Calculated properties

* trigonal Ni2Al3 [P-3m1, trigonal], vacancy-assisted Li migration, Al-site substitutional–vacancy pair, vacancy also on the Al site: optB86b-vdW on r2SCAN geometries (remark: not checked against measurements; an upper bound; activation energies built on it missed their lab check) migration energy in the (001) plane 0.75 eV, upper bound on the 3D migration barrier 1.06 eV, highest transition-state energy among the impurity hops, referenced to the ground-state impurity–vacancy complex 0.22 eV